DFT results

When solid Fe(C5Me5)2 (molecular crystal, space group Cmce, 2 formula units per primitive cell) is calculated with rev-vdW-DF2 (remark: this method missed its lab check on differences between like compounds), the change in zero-point energy on sublimation is -2.8 kJ/mol.